Formula & Space group & Case & Functional & Remark & Result \\
\hline
half-Heusler LuPtBi & - & - & DFT (PBE) & without LO-TO splitting & highest phonon wavenumber at q = 0 (without LO–TO splitting) 130 cm-1 \\
zinc mercury telluride (Zn$_3$HgTe$_4$) & Amm2, #38 & Ima2-ordered & DFT (PBEsol) & - & total energy with respect to the P$\bar{4}$3m-ordered phase 4.179 meV per atom \\
C & - & sheet, +1% uniaxial strain in its plane, at right angles to a shortest lattice vector & PET-OMAD-S (machine-learned potential) & - & lowest Γ-point phonon frequency excluding acoustic modes (imaginary reported as negative) 876.5 cm-1 \\
Ga$_2$CS & P3m1, #156 & - & DFT-LDA & - & electron effective mass 0.36 m0 \\